Simulation summary

[r²SCAN] Y4AuTeS2 (P2/m): width of the energy range where the principal components of Re ε differ in sign = 0.00 eV, mean ε2 over 800–2500 nm (interband only, no Drude term) = 25
[r2SCAN+rVV10] FrICl6 (R-3m): minimum iodine–chlorine bond distance d_min = 2.49 Å, minimum francium–chlorine bond distance d_min = 3.64 Å
[r2SCAN+rVV10] SrCaSb (I4/mmm): formation energy = -1.12 eV atom⁻¹
[r²SCAN] TiNiGa (P-62m): Ti-site V_zz = 1.77 ×10²¹ V/m², EFG asymmetry parameter η at the Ti site = 0.96, magnitude of C_Q(Ti) = 10.6 MHz, maximum titanium nuclear quadrupole resonance (NQR) frequency = 2.04 MHz, Ga-site V_zz = 4.61 ×10²¹ V/m², EFG asymmetry parameter η at the Ga site = 0.24